Calculations on triclinic C15H12N4O4S in P-1, No. 2 with hybrid DFT (HSE06) yield a theoretical Eg of 2.83 eV. Calculations on monoclinic C3H6BiI2NS2 in C2/c, No. 15 with hybrid DFT (HSE06) yield a theoretical Eg of 3.38 eV. Calculations on Ca2ZnSi3 in Imm2 with DFT (r2SCAN) yield an absorption cross section per unit volume of a small sphere in water from 400 to 700 nm of 15 μm²/μm³ and an absorption cross section per unit volume of a small sphere in water from 700 to 1350 nm of 9.2 μm²/μm³. Calculations on Rb4ZrS4 in P42/nmc with r2SCAN+rVV10 shifted to the HSE06 gap yield an index of refraction at 589 nm for light polarized perpendicular to the c-axis of 1.97 and a nc(589 nm) of 1.99. Calculations on orthorhombic ordered HfGa0.75Al0.25 in Pmm2, No. 25 with DFT (r2SCAN) yield a ΔEf of -0.55 eV/atom. With DFT (r2SCAN), we obtain for tetragonal Ti5In2Sb in I4/mmm, No. 139 (remark: metallic, and in good metals electrons carry most of the heat) a Pugh ratio (K/G) of 1.76, a P-wave velocity VP of 5.54 km/s, a transverse speed of sound of 3.15 km/s, a mean acoustic wave velocity of 3.51 km/s, a T_Debye of 396 K and a κ_min of 0.95 W m⁻¹ K⁻¹. With DFT (r2SCAN), we obtain for Zr4Pt2O in Fd-3m a reflectance (λ = 450 nm) of 46 %, a reflectance (λ = 550 nm) of 44 %, a reflectance (λ = 633 nm) of 50 % and a reflectance (λ = 650 nm) of 49 %. Calculations on monoclinic Y3Au2Al4 in C2/m, No. 12 with DFT (r2SCAN) yield a volume per atom of 21.2 Å^3/atom. Calculations on orthorhombic CaGdCuTeSe2 in Cmcm, No. 63 with r2SCAN+rVV10 shifted to the HSE06 gap yield a refractive index extrapolated to infinite wavelength of 2.72, a high-frequency dielectric constant ε∞ of 7.38, an index of refraction at 589 nm of 3.04, a long-wavelength birefringence of 0.081, a birefringence Δn at 589 nm of 0.106 and a photon energy hν at the 1 per micron onset of direct absorption of 2.21 eV. Experimentally, InSe (phase not stated) has a band gap of 1.27 eV (single crystal, n-type, long-wavelength photoresponse cut-off, photocurrent spectrum cut-off). Calculations on monoclinic InSe in C2/m with r2SCAN+rVV10 yield a theoretical Eg of 1.26 eV. Calculations on rhombohedral Zr2Ta3Fe in R-3m, No. 166 with DFT (r2SCAN) yield an average partial charge on zirconium by Bader partitioning of 1.23 e, an average partial charge on tantalum by Bader partitioning of -0.40 e and an average partial charge on iron by Bader partitioning of -1.28 e. Calculations on Na2PbNiO4 in P2/m with r2SCAN+U yield a shortest Ni–O bond length of 2.12 Å, a shortest Pb–O bond length of 2.13 Å and a shortest Na–O bond length of 2.38 Å. Calculations on monoclinic La6Ru2Ir in C2/m, No. 12 with DFT (r2SCAN) yield an orbital-resolved DOS at EF for La 5d (eV⁻¹ per La atom) of 0.78, an orbital-resolved DOS at EF for La 4f (eV⁻¹ per La atom) of 0.074, an orbital-resolved DOS at EF for Ru 4d (eV⁻¹ per Ru atom) of 0.40 and an orbital-resolved DOS at EF for Ir 5d (eV⁻¹ per Ir atom) of 0.19. With r2SCAN+rVV10, we obtain for monoclinic ordered SnTe0.5Se0.25S0.25 in P2/m, No. 10 a modulus of rigidity of 31.6 GPa, an E-modulus of 78.8 GPa, a ν of 0.25, a volumetric mass density of 6.14 g/cm3, a bulk modulus of elasticity of 51.8 GPa and a universal anisotropy index (5G_V/GR + KV/KR − 6) of 2.1. Calculations on monoclinic K3SmTb2O6 in C2/m, No. 12 with DFT (r2SCAN) yield a density of states effective mass for electrons of 1.5 m₀, an effective density of states for electrons at room temperature of 4.5e+19 cm⁻³, an energy difference between the first and second conduction bands of 0.72 eV, an effective hole mass of 2.3 m₀, an effective hole mass for density of states calculations of 4.4 m₀ and an effective density of states in the valence band at room temperature of 2.3e+20 cm⁻³. With r2SCAN+rVV10, we obtain for C3H6NNaO4 in P21/c a Pugh ratio (K/G) of 1.86, a P-wave velocity VP of 4.91 km/s, a transverse speed of sound of 2.75 km/s, a mean acoustic wave velocity of 3.06 km/s, a T_Debye of 447 K and a κ_min of 1.4 W m⁻¹ K⁻¹. Calculations on TaPdTe2 in P21/c with r2SCAN+rVV10 yield a mean Bader atomic volume of palladium of 17.5 Å³, a mean Bader atomic volume of tantalum of 15.5 Å³ and a mean Bader atomic volume of tellurium of 32.4 Å³. With DFT (r2SCAN), we obtain for Pt2Cu2P in Ccc2 a shortest Cu–P bond length of 2.31 Å and a shortest Pt–P bond length of 2.33 Å. With r2SCAN+rVV10, we obtain for rhombohedral K2TlScCl6 in R3, No. 146 a basal-plane hole effective mass of 1.8 m₀ and an effective mass of holes in the c direction of 5.1 m₀. Calculations on orthorhombic LaRuSn2 in Cmcm, No. 63 with DFT (r2SCAN) yield a theoretical Eg of 0.00 eV. Calculations on LaAu3Si in I4mm with DFT (r2SCAN) yield an unscreened Drude plasma frequency ħω_p of 4.95 eV, a minimum unscreened plasma energy over polarizations of 4.82 eV, a lowest plasmon energy ħω_pl of 11.49 eV, a −ε′/ε″ (633 nm) of 0.75, a solar absorptance αs (opaque) of 38 % and a visible transmittance T_vis at a film thickness of 10 nm of 35 %. With DFT (r2SCAN), we obtain for orthorhombic Rb2PdRh2S4 in Fmmm, No. 69 a total magnetic moment per atom of 0.00 Bohr magnetons per atom. With DFT (r2SCAN), we obtain for Y3Pt2Zn9 in Immm a volume per atom of 17.4 Å^3/atom. Calculations on trigonal AsI3 in P-31m, No. 162 with r2SCAN + spin-orbit coupling yield a valence-band spin splitting of 0.00 meV, a k-linear spin-splitting coefficient of the valence band of 0.00 eV Å, a conduction band spin-splitting energy of 0.00 meV and a coefficient α of the linear-in-k spin splitting in the conduction band of 0.00 eV Å.